formula, space group, case, theory, remark, result
Ta2Co3Al, "P4/mmm, #123", -, TPSS, -, average DOS within approximately ±0.2 eV of the Fermi level 0.876 states/eV per atom
Rh5Ni2, "I4/mmm, #139", -, r²SCAN, -, average DOS within approximately ±0.2 eV of the Fermi level 1.271 states/eV per atom; near-EF spin polarization -16.75 %; maximum spin magnetic moment on a single atom 0.820 Bohr magnetons
Ni4Ag5, "I4/mmm, #139", cell parameters taken from Ni4Cu5, r2SCAN+rVV10, -, average DOS within approximately ±0.2 eV of the Fermi level 0.770 states/eV per atom
Sr2IrPt3In4, "P-4m2, #115", cell parameters taken from Sr2IrPt3Al4, GAM, doubtful, average DOS within approximately ±0.2 eV of the Fermi level 0.396 states/eV per atom
Ti2InN, "R3m, #160", -, GGA-PBEsol, -, average DOS within approximately ±0.2 eV of the Fermi level 0.583 states/eV per atom; Fermi velocity averaged over the Fermi surface 2.581 10⁵ m/s
NbSiSe, P4/nmm, -1.6% biaxial strain in the (001) plane, r2SCAN+D3(BJ), -, "average DOS within approximately ±0.2 eV of the Fermi level 0.389 states/eV per atom; strain-induced change in total energy 8.284 meV/atom; average in-plane normal stress (+ tensile, − compressive) -4.654 GPa"
TiS2, "P6_3/mmc, #194", -, LDA, -, average DOS within approximately ±0.2 eV of the Fermi level 0.387 states/eV per atom
TaNb6Au, "Amm2, #38", -, r²SCAN, -, average DOS within approximately ±0.2 eV of the Fermi level 0.775 states/eV per atom